Calculated properties

a mean-field microkinetic model on optB88-vdW//rev-vdW-DF2 (worse than guessing on published processes) predicts that thermal ALD of CoAl with Co(1,4-diisopropyl-1,4-diazabutadiene)2, Al(CH3)2Cl and H2 dosed in that order onto the (110) face of CoAl terminated by both aluminum and cobalt (doses: 10 Pa for 2 s then 100 Pa for 10 s then 100 Pa for 10 s, with 5 s purges, iPr-dad: 1,4-diisopropyl-1,4-diazabutadiene) (remark: this model missed its lab check; the model has no sink for the precursor's carbon, so any that stays limits growth; no growth of CoAl, with solid AlN favoured; that may be false, as this functional puts deposition too far uphill; not yet steady) has a net growth per cycle (GPC) of Al at 100 °C of 0.012 atoms/nm² and a net growth per cycle (GPC) of Co at 100 °C of 0.012 atoms/nm².